First-principles data

Q: What does PET-MAD, on structures that it relaxed and DFT didn't give for a tetragonal Ni7GaAs2(118) slab in I4/mmm (remark: on (118), with the saddle 0.37 eV below the gas)?
A: The MLIP activation barrier Ea for H2 dissociation from the gas phase at MLIP-optimized geometries is 0.00 eV.